DFT results

optB88-vdW//rev-vdW-DF2 predicts that cod adsorbed on Cu(111) (cod: 1,5-cyclooctadiene) (remark: the same calculation in rev-vdW-DF2 missed its lab check) has a chemisorption or physisorption energy (negative if bound) of -0.85 eV and a formation energy relative to CH4(g) and H2(g) of 7.27 eV.
HSE06 predicts that a Si dangling bond (backed by three Si, a centre of the Pb family) near the interface of Si2N2O/Si(001) interface (0.9 Å deep in Si, measured from interface 1) (remark: one site in one model) has a total spin moment in charge state 0 of 1 μB, a nearest-neighbor distance of the Si atom, to Si, charge state 0 of 2.343 Å, a Q(Si) from IAO analysis, charge state 0 of -0.06 e and a largest atomic Hirshfeld spin population, on Si, charge state 0 of 0.55 μB.
r2SCAN predicts that platinum dialuminide [Fm-3m, no. 225] (structure prototype: CaF2) has a Bader charge of Pt (on the site beside 8 Al) of -3.86 e and a Bader charge of Al (on the site beside 4 Pt and 6 Al) of 1.93 e.
RPBE predicts that Si-site Cl in zirconium disilicide [Cmcm, no. 63] (Si (4c), 1NN: Si, 2.39 Å) (remark: not checked against measurements) has a formation energy relative to the most stable Cl site in the extreme Zr-rich limit, where a native defect has zero formation energy of 0.17 eV, a formation energy relative to the most stable Cl site in the extreme Si-rich limit, where a native defect has zero formation energy of 0.17 eV and a formation energy above that of the most favorable Cl site, for chemical potentials at the middle of their allowed range of 0.17 eV.